Computed values

m-HfO2, defect pair of a N interstitial defect and Sn at the Hf position (N_i–Sn_Hf) by HSE06 (remark: N_i can rearrange into a lower defect) => binding energy (positive if they attract) (Sn_Hf(0) + N_i(+3) → Sn_Hf–N_i(+3)) 0.41 eV, binding energy (positive if they attract) (Sn_Hf(0) + N_i(+2) → Sn_Hf–N_i(+2)) 0.12 eV, binding energy (positive if they attract) (Sn_Hf(0) + N_i(+1) → Sn_Hf–N_i(+1)) 0.12 eV, binding energy (positive if they attract) (Sn_Hf(0) + N_i(0) → Sn_Hf–N_i(0)) 0.27 eV, binding energy (positive if they attract) (Sn_Hf(0) + N_i(-1) → Sn_Hf–N_i(-1)) 0.31 eV